Formula & Theory & Effective magnetic moment of the free f ion at room temperature [μB] \\
\hline
cubic europium(II) fluoride & the free ion's multiplets & 7.9 \\